DFT results

the gas-phase EI fragmentation AlH2Cl + e⁻ → [AlHCl]⁺ + H + 2e⁻ was studied in CCSD(T)//ωB97X-D3(BJ) (remark: not checked against measurements), where its thermochemical threshold energy at 0 K equals 10.99 eV.
the gas-phase ion-pair formation e⁻ + GaMe(PH3) → Ga(PH3)⁺ + CH3⁻ + e⁻ was studied in B2GP-PLYP-D3(BJ)//ωB97X-D3(BJ) (remark: not checked against measurements), where its thermochemical threshold energy at 0 K equals 7.87 eV.
Within r2SCAN-D4//ωB97X-D3(BJ), the gas-phase dissociative ionization e⁻ + GeFBr2 → GeFBr + Br⁺ + 2 e⁻ (remark: not checked against measurements) is found to have a thermochemical threshold energy at 0 K of 13.38 eV.
the gas-phase ion-pair formation e⁻ + MoH2Cl2 → MoH2Cl⁺ (rearranged) + Cl⁻ + e⁻ was studied in PBE0-D3(BJ)//ωB97X-D3(BJ) (remark: not checked against measurements), where its thermochemical threshold energy at 0 K equals 8.49 eV.
Within PBE0-D3(BJ)//ωB97X-D3(BJ), the gas-phase reaction e + SnH3Cl → SnH2Cl + H⁺ + 2e (remark: not checked against measurements) is found to have a thermochemical threshold energy at 0 K of 16.66 eV.
the gas-phase ion-pair formation e⁻ + GeCl2(PH3) → GeCl2⁻ + PH3⁺ + e⁻ was studied in ωB97M-V//ωB97X-D3(BJ) (remark: not checked against measurements), where its thermochemical threshold energy at 0 K equals 8.76 eV.
Within r2SCAN-D4//ωB97X-D3(BJ), gas-phase negative ion formation via e⁻ + NbO2 → NbO⁻ + O (remark: not checked against measurements) is found to have a thermochemical threshold energy at 0 K of 5.77 eV.
Within r2SCAN-D4//ωB97X-D3(BJ), the reaction IrCl2(OH)(g) + e⁻ → IrCl2⁺(g) + OH⁻(g) + e⁻ (remark: not checked against measurements; a ground state's spin is unsure) is found to have a thermochemical threshold energy at 0 K of 10.79 eV.
Within CCSD(T)//ωB97X-D3(BJ), the gas-phase dissociative ionization e⁻ + AlCl3(SMe2) → AlCl2(SMe2) + Cl⁺ + 2 e⁻ (remark: not checked against measurements) is found to have a thermochemical threshold energy at 0 K of 18.17 eV.
Within B2GP-PLYP-D3(BJ)//ωB97X-D3(BJ), the gas-phase dissociative ionization e⁻ + SiPh → Si⁺ + Ph + 2 e⁻ (remark: not checked against measurements) is found to have a thermochemical threshold energy at 0 K of 11.60 eV.
the gas-phase dissociative ionization e⁻ + POF3 → POF2 + F⁺ + 2 e⁻ was studied in r2SCAN-D4//ωB97X-D3(BJ) (remark: not checked against measurements), where its thermochemical threshold energy at 0 K equals 23.40 eV.
Within PBE0-D3(BJ)//ωB97X-D3(BJ), the gas-phase dissociative ionization e⁻ + ZnCpEt → ZnCp + C2H5⁺ + 2 e⁻ (remark: not checked against measurements) is found to have a thermochemical threshold energy at 0 K of 10.86 eV.
the reaction RhH(PF3)2(g) + e⁻ → RhH(PF3)⁺(g) + PF3⁻(g) + e⁻ was studied in B2GP-PLYP-D3(BJ)//ωB97X-D3(BJ) (remark: not checked against measurements), where its thermochemical threshold energy at 0 K equals 10.08 eV.
the gas-phase dissociative ionization e⁻ + Cu(acac)(CO) → Cu(acac)⁺ + CO + 2 e⁻ (acac: acetylacetonato) was studied in B2GP-PLYP-D3(BJ)//ωB97X-D3(BJ) (remark: not checked against measurements; the double hybrid and the other functionals disagree), where its thermochemical threshold energy at 0 K equals 10.13 eV.
Within B2GP-PLYP-D3(BJ)//ωB97X-D3(BJ), the gas-phase dissociative ionization e⁻ + Si(O)MeCl → SiMeCl⁺ + O + 2 e⁻ (remark: not checked against measurements) is found to have a thermochemical threshold energy at 0 K of 14.61 eV.
the gas-phase dissociative ionization e⁻ + HfCp2H2 → HfCp2H + H⁺ + 2 e⁻ was studied in r2SCAN-D4//ωB97X-D3(BJ) (remark: not checked against measurements), where its thermochemical threshold energy at 0 K equals 16.65 eV.
the gas-phase dissociative ionization e⁻ + HfCl3(OtBu) → HfCl3⁺ + OtBu + 2 e⁻ was studied in ωB97M-V//ωB97X-D3(BJ) (remark: not checked against measurements), where its thermochemical threshold energy at 0 K equals 13.31 eV.
the gas-phase dissociative ionization e⁻ + AlMeCl → AlCl + CH3⁺ + 2 e⁻ was studied in CCSD(T)//ωB97X-D3(BJ) (remark: not checked against measurements), where its thermochemical threshold energy at 0 K equals 11.22 eV.
the gas-phase EI fragmentation OAc + e⁻ → [CH3CO]⁺ + O + 2e⁻ (parent molecule: the neutral radical of the acetato ligand) was studied in B2GP-PLYP-D3(BJ)//ωB97X-D3(BJ) (remark: not checked against measurements), where its thermochemical threshold energy at 0 K equals 11.24 eV.
Within r2SCAN-D4//ωB97X-D3(BJ), dissociative ionization of gaseous SnCl4(PH3) to SnCl4⁺ + PH3 + 2e⁻ by electron impact (remark: not checked against measurements) is found to have a thermochemical threshold energy at 0 K of 11.14 eV.
Within B2GP-PLYP-D3(BJ)//ωB97X-D3(BJ), the gas-phase ion-pair formation e⁻ + HfH(NMe2)2 → Hf(NMe2)2⁺ + H⁻ + e⁻ (remark: not checked against measurements) is found to have a thermochemical threshold energy at 0 K of 8.11 eV.
Within ωB97M-V//ωB97X-D3(BJ), the gas-phase dissociative electron attachment e⁻ + C3F8 → n-C3F7⁻ + F (parent molecule: octafluoropropane) (remark: not checked against measurements) is found to have a thermochemical threshold energy at 0 K of 3.29 eV.
the gas-phase dissociative ionization e⁻ + ZrCl4(thf) → ZrCl3(thf) + Cl⁺ + 2 e⁻ (thf: tetrahydrofuran) was studied in ωB97M-V//ωB97X-D3(BJ) (remark: not checked against measurements), where its thermochemical threshold energy at 0 K equals 17.70 eV.
Within B2GP-PLYP-D3(BJ)//ωB97X-D3(BJ), the gas-phase dissociative electron attachment e⁻ + thd → (CH3)3CCCHC(O)C(CH3)3 + O⁻ (parent molecule: the neutral radical of the 2,2,6,6-tetramethyl-3,5-heptanedionato ligand) (remark: not checked against measurements) is found to have a thermochemical threshold energy at 0 K of 3.84 eV.
Within ωB97M-V//ωB97X-D3(BJ), the reaction BF3(NH3)(g) + e⁻ → BF2(NH3)(g) + F⁻(g) (remark: not checked against measurements) is found to have a thermochemical threshold energy at 0 K of 4.09 eV.
gas-phase negative ion formation via e⁻ + BFBr2 → BBr2⁻ + F was studied in CCSD(T)//ωB97X-D3(BJ) (remark: not checked against measurements), where its thermochemical threshold energy at 0 K equals 5.29 eV.
Within CCSD(T)//ωB97X-D3(BJ), the gas-phase DEA reaction e⁻ + IrCl → Ir⁻ + Cl (remark: not checked against measurements; includes a large, rough spin-orbit shift) is found to have a thermochemical threshold energy at 0 K of 1.80 eV.
gas-phase negative ion formation via e⁻ + WOCl4(OH2) → WOCl3(OH2)⁻ + Cl was studied in PBE0-D3(BJ)//ωB97X-D3(BJ) (remark: not checked against measurements; a ground state's spin is unsure), where its thermochemical threshold energy at 0 K equals 0.90 eV.
Within ωB97M-V//ωB97X-D3(BJ), the gas-phase dissociative ionization e⁻ + TiCpMe3 → TiMe3⁺ + Cp + 2 e⁻ (remark: not checked against measurements) is found to have a thermochemical threshold energy at 0 K of 10.65 eV.
the gas-phase dissociative electron attachment e⁻ + CuCl(py) → Cu(py)⁻ (as loosely held pieces) + Cl (py: pyridine) was studied in PBE0-D3(BJ)//ωB97X-D3(BJ) (remark: not checked against measurements), where its thermochemical threshold energy at 0 K equals 4.10 eV.
Within B2GP-PLYP-D3(BJ)//ωB97X-D3(BJ), the gas-phase dissociative electron attachment e⁻ + Zr(NMe2)2(OH)2 → Zr(NMe2)2(OH) + OH⁻ (remark: not checked against measurements) is found to have a thermochemical threshold energy at 0 K of 3.71 eV.
the gas-phase dissociative ionization e⁻ + CF3OCHF2 → CHF2OCF2⁺ + F + 2 e⁻ (parent molecule: difluoromethyl trifluoromethyl ether) was studied in ωB97M-V//ωB97X-D3(BJ), where its thermochemical threshold energy at 0 K equals 13.17 eV.